DFT results

We ran DFT-PBEsol on BaCaZr<sub>2</sub>O<sub>6</sub> in No. 44 and found that its m<sub>e</sub>* is 0.93 m₀.
We ran DFT-PBEsol on GeSc<sub>2</sub>Se<sub>2</sub>Te<sub>2</sub> in No. 119 (biaxially strained by +0.75% in the (001) plane) and found that its lattice strain perpendicular to the (001) planes is -0.139 %.
We ran DFT (LDA) on Na4MnSiF12 in R-3m and found that its total magnetic moment per atom is 0.2 Bohr magnetons per atom.
We ran DFT-PBEsol on a two-dimensional (2D) nanosheet of ZrVSe<sub>2</sub>Te<sub>2</sub> and found that its mean density of states in a window of roughly ±0.2 eV centred on E<sub>F</sub> is 0.562 states/eV per atom, its spin polarization near E<sub>F</sub> is 60.44 % and its highest spin moment of any atom is 1.287 Bohr magnetons.